First-principles data

Task: estimate the DFT (PBEsol) result for C/AlN(10$\bar{1}$0) (single adatom, bare surface) (remark: not checked against measurements).
Answer: E$_{ads}$ (vs. isolated atom, negative = bound) -4.874 eV

Q: What does RPBE give for the W monomer on a monolayer of Au strained pseudomorphically to Ru(0001) (remark: the same calculation in r2SCAN+rVV10 missed its lab check on metal adatoms; a lower site may have been missed; the adatom is metastable, as it's lower once it enters or rearranges the surface; functionals disagree on its spin; the added element's arrangement is assumed)?
A: The E$_{ads}$ (vs. isolated atom, negative = bound) is -2.749 eV.